We ran DFT (r2SCAN) on the vacancy-mediated jump of one Mo solute atom into an adjacent vacant Ir site in Ir (Fm-3m, #225) (jump distance 2.72 Å, fractional displacement (0, 0.5, 0.5)) (remark: not checked against measurements; not relaxed in its magnetic state) and found that its saddle-point energy relative to the initial state is 2.87 eV.
When an In atom (neighbours O at 2.01, 2.13, 2.25, 2.49 and 2.58 Å; nearest metal Ga at 3.13 Å; 2.06 Å from the defect) with the most spin in its sphere at an O vacancy (charge +1; the missing O was bonded to 3 In and 1 Zn; nearest metals In at 2.1 Å, In at 2.3 Å, In at 2.4 Å, Zn at 2.4 Å and Zn at 3.0 Å) in amorphous InGaZnO4 is calculated with LAK on r2SCAN geometries (remark: not checked against measurements; a learned potential made the glass; it may ionize in a larger cell; the isotropic part lacks core polarization; this form is never the stable one in HSE06), the ¹¹⁵In isotropic hyperfine coupling constant is 3215 MHz, the principal ¹¹⁵In hyperfine coupling constant of least magnitude is 3149 MHz, the middle eigenvalue of the In-115 hyperfine matrix (ordered by magnitude) is 3155 MHz and the largest-magnitude principal value of the ¹¹⁵In hyperfine tensor is 3341 MHz.
We ran LC-ωPBE-D3(BJ)/SMD//B3LYP-D4 with no outer waters on the aqueous conversion of [SnCl(OH)(H2O)2] (seesaw, singlet) to [SnCl(OH)] (bent, singlet) (balanced with H2O(l)) (remark: not checked against measurements) and found that its ΔG°(25 °C) is 7.3 kJ mol⁻¹.
We ran transition-state theory on HSE06-D3(BJ)//r2SCAN+rVV10 on the reaction O-H* + Ru(PhEt)(Et-chd) → O-Ru(Et-chd)(PhEt·H)* (Ru(PhEt)(Et-chd) = (1-ethyl-1,4-cyclohexadiene)(ethylbenzene)ruthenium) on amorphous Ta$_{2}$O$_{5}$ film surface with an areal OH density of 4.7/nm² (supercell area 1.27 nm², p$_{gas}$ = 10 Pa) (remark: r2SCAN+rVV10 missed its lab check on sticking probabilities; a lower path may exist; one patch of a glass that a learned potential made; the slab has a lower form; with estimated vibrations) and found that its log10 of the forward rate constant from the adsorbed state (s⁻¹) at 250 °C is 1.1.
When the aqueous-phase H⁺ dissociation step from C$_{7}$H$_{5}$O$_{3}$⁻ to C$_{7}$H$_{4}$O$_{3}$²⁻ (ligand, in any protonation state: salicylate) is calculated with ωB97M-V/SMD//B3LYP-D4 with 12 explicit outer waters (remark: the method's mean absolute error on like measurements is 1.1 log units), the pK_a at 25 °C is 11.8 and the standard Gibbs energy of reaction (Δ$_{r}$G°) at 25 °C is 67.4 kJ mol⁻¹.
When one impact of a neutral 15 eV He atom on pristine W(100) (normally incident, aimed 1.45 Å from one top-layer W atom and 1.70 Å from another, substrate temperature 0 K, depths relative to the highest substrate atom, negative above it) is calculated with r2SCAN molecular dynamics (remark: one trajectory, not a mean), the total kinetic energy of the slab atoms after 0.5 fs is 0.00 eV, the total kinetic energy of the slab atoms after 2.9 fs is 0.00 eV, the total kinetic energy of the slab atoms after 5.4 fs is 0.00 eV, the total kinetic energy of the slab atoms after 7.9 fs is 0.00 eV, the total kinetic energy of the slab atoms after 10.5 fs is 0.01 eV and the total kinetic energy of the slab atoms after 13.5 fs is 0.06 eV.
We ran HSE06-D3(BJ)//r2SCAN+rVV10 on the reaction HfBr2* + F* + SiBr4(g) → HfBr3* + SiFBr3(g) at a top Hf atom (originally bonded to 5 F and 1 O) on non-crystalline HfO$_{2}$ with 6.7 F atoms per square nanometre (1.19 nm^2 surface supercell) (remark: not checked against measurements; a state may be metastable; one patch of a glass that a learned potential made; the surface is metastable, as it has a lower form) and found that its ΔE$_{uptake}$ of the ligand is -0.35 eV.
When the reaction cyclo[C(CH3)(Si)CHCHCHCH]* → (MeCp)* + Si* on Si-terminated PtSi(011) (axes b < a < c) is calculated with rev-vdW-DF2, the C–Si distance in the transition state, breaking bond is 3.43 Å, the absolute value of the transition-state imaginary frequency, frozen slab is 106 1/cm, the q$_{Bader}$(ads) at the TS is -0.03 e and the ΔZPE‡ (forward) is -0.04 eV.
We ran rev-vdW-DF2 on an ordered monolayer of the thiol C8H18S (R-SH → RS* + ½ H2, R = octyl) on clean platinum (111) surface (coverage 4.28 molecules nm⁻², 2 per surface cell) (remark: this kind of calculation missed its lab check; such tilts were far too large) and found that its average inclination of the tails to the substrate normal is 39.5 degrees.
We ran HSE06-D3(BJ)//r2SCAN+rVV10 with a ωB97M-V cluster correction on the reaction Si-H* + RuO4 → Si-(RuO4·H)* on 4H-SiC(0001) with 1 ML of H (one atop each surface Si) (simulation cell cross-section 0.98 nm²) (remark: r2SCAN+rVV10 missed its lab check on barriers; on the hexagonally stacked one of this polytype's two terraces) and found that its ΔE$_{TS}$ (vs. separated reactants) is 0.23 eV.
When the ligand transfer O* + SF4 → O-SF3* + F*, which hands F to a top Cu atom (originally bonded to 1 O) on clean Cu$_{2}$O(111) (1.24 nm^2 surface supercell) is calculated with transition-state theory on r2SCAN+rVV10 (remark: not checked against measurements; a barrierless path may exist; much of the barrier may be the way back from a partly reacted state), the log10(rate/s⁻¹) per free site, from the gas at 1 Torr and 250 °C is 4.5, the log10(rate/s⁻¹) per free site, from the gas at 1 Torr and 350 °C is 4.1, the log10 of the rate constant (s⁻¹) from the adsorbed state at 150 °C is 5.3, the log10 of the rate constant (s⁻¹) from the adsorbed state at 250 °C is 6.7 and the log10 of the rate constant (s⁻¹) from the adsorbed state at 350 °C is 7.7.
When an O atom (neighbours Ga at 1.91 Å (which has 4 O), Ga at 1.94 Å (4 O), Ga at 1.96 Å (4 O); 2.22 Å from the defect) at an O vacancy (charge +1; the missing O was bonded to 3 Ga; nearest metals Ga at 1.6 Å, Ga at 1.8 Å, Ga at 1.9 Å, Ga at 3.3 Å and Zn at 3.5 Å) in amorphous Ga-Zn oxide (Ga:Zn = 2:1) is calculated with DFT (r2SCAN) (remark: not checked against measurements; a learned potential made the glass; it may ionize in a larger cell; this form is never the stable one in HSE06), the Fermi contact coupling A$_{iso}$ of ¹⁷O is -121 MHz, the ¹⁷O HFC tensor principal value of least magnitude is -112 MHz, the ¹⁷O hyperfine coupling A$_{yy}$ (intermediate-magnitude principal value) is -112 MHz and the principal value of A(¹⁷O) with the largest magnitude is -139 MHz.
We ran r2SCAN ΔSCF on an O atom (bonded to 3 Hf at 2.08 to 2.27 Å; 2.3 Å from the defect's centre; 4.7 Å into the monoclinic HfO2(010) from the electrode's outer plane) at an O vacancy (4.3 Å into the monoclinic HfO2(010) from the electrode's outer plane) in a stack of stack of HfO$_{2}$ (monoclinic, (010) orientation) between TiN(001) electrodes with its oxygen content raised by 3.7 atoms/nm² (remark: atoms' shifts narrowly missed their lab check; one small model of the interface; includes a wider rearrangement of the stack; the shift's zero is unsure by a few tenths of an eV) and found that its O 1s BE shift (zero at the mean line of defect-free monoclinic HfO$_{2}$(010), 3–5.5 Å from the metal) is 0.03 eV.
When the reaction [C2H3O2]* + Mo(cht)(CO)3 → [C2H3O2]Mo(cht)(CO)2* + CO (Mo(cht)(CO)3 = tricarbonyl(cycloheptatriene)molybdenum) at a full inhibitor layer of acetic acid (bound by AcOH → C2H3O2* + ½ H2; 5.6 per nm²) on clean TiN(100) (supercell area 1.78 nm², p$_{gas}$ = 10 Pa) is calculated with transition-state theory on optB88-vdW//r2SCAN+rVV10 (remark: not checked against measurements; from a constrained structure, not a true saddle; the final products' energy is unknown; with estimated vibrations), the log10 of the net turnover frequency in s⁻¹ at 150 °C, neglecting competing reactions is -48.6, the log10 of the net turnover frequency in s⁻¹ at 250 °C, neglecting competing reactions is -39.9 and the log10 of the net turnover frequency in s⁻¹ at 350 °C, neglecting competing reactions is -34.0.
When GaNiZr (P-62m, #189) is calculated with hybrid DFT (HSE06) (remark: not checked against measurements; the lattice has imaginary phonons at 295 K in one or more functionals), the a-axis ρ₀λ figure of merit in the constant-mean-free-path approximation is 243 ×10⁻¹⁶ Ω m², the ρ₀λ product along c (constant mean free path approximation) is 9.04 ×10⁻¹⁶ Ω m² and the directionally averaged resistivity–mean free path product, constant-λ approximation is 25.2 ×10⁻¹⁶ Ω m².
When gaseous Pt(PF3)2 (name: bis(trifluorophosphine)platinum) is calculated with binary-encounter-Bethe (BEB) theory on Hartree-Fock orbitals with an ωB97M-V threshold (remark: not checked against measurements; Hartree-Fock's electronic state may differ from DFT's), the σ$_{ion}$ (total, electron impact, 70 eV) is 15.1 Å², the σ$_{ion}$ (total, electron impact, 100 eV) is 15.8 Å², the σ$_{ion}$ (total, electron impact, 200 eV) is 14.0 Å², the σ$_{ion}$ (total, electron impact, 500 eV) is 9.03 Å² and the σ$_{ion}$ (total, electron impact, 1000 eV) is 5.70 Å².